Ba3Ti2SnO9 [P-3m1] / DFT-HSE06 / theoretical E_g^dir: 4.16 eV
CdGeSe3 [I-42d] / r²SCAN+rVV10 / theoretical E_g^dir: 1.76 eV